Simulation summary

HSE06 predicts that Pb$_{3}$SnTe$_{4}$ in R$\bar{3}$m (remark: doubtful) has an electron effective mass of 0.14 electron masses.

LDA (VWN) gives LiCdIrH$_{6}$ in F$\bar{4}$3m an electron effective mass of 0.52 electron masses.

r2SCAN+SOC gives AcGaF6 in R-3m an electron effective mass of 0.48 electron masses.

PBEsol predicts that Rb$_{3}$ICl$_{2}$F$_{6}$ in C2/m has an electron effective mass of 1.09 electron masses.